Task: estimate the DFT-PBE result for Mg_In (site 1 of 4) in In [No. 217] (1 in 29).
Answer: substitution energy E_sub 0.06 eV

Task: estimate the DFT-PBEsol result for Ge_Si (next to 5 Si and 5 Ti) in ordered Hf0.25Ti0.75Si2 [No. 21] (1 in 24).
Answer: substitution energy E_sub 0.27 eV

Q: What does DFT-PBEsol give for Mg substituting for Sc (site 5 of 5) in InSc5N5Sb [P3m1] (1 in 15) (remark: doubtful)?
A: The substitution energy E_sub is 2.54 eV.

Task: estimate the DFT-r2SCAN result for Ge_Sb in Ga4Al2As5Sb [No. 6] (1 in 4) (remark: doubtful).
Answer: substitution energy E_sub 0.77 eV

Q: What does PET-OMat-S (machine-learned potential) give for Al_Si in ordered Sn0.25Ge0.625Si0.125 [No. 82] (1 in 4)?
A: The substitution energy E_sub is -0.02 eV.

Task: estimate the PET-OMAD-S (machine-learned potential) result for Ta_Ti (site 3 of 3) in ordered BeHf0.25Ti0.75Si [No. 10] (1 in 6).
Answer: substitution energy E_sub 0.53 eV

Task: estimate the DFT-PBEsol result for C_N (site 5 of 8) in ordered Ge1.5Si1.5N4 [No. 9] (1 in 16).
Answer: substitution energy E_sub 3.34 eV

Q: What does PET-OMat-S (machine-learned potential) give for Co_Si in ordered Si0.5Sn0.5 [No. 166] (1 in 14)?
A: The substitution energy E_sub is 1.46 eV.